Calculated properties

When chalcopyrite CuBS2 is calculated with MACE-MPA-0 (machine-learned potential), the volume is 14 Å³/atom.

When orthorhombic SbVO4 in Cmmm, No. 65 (with the lattice vectors of SbNbO4) is calculated with HSE03, the calculated band gap is 0.0 eV.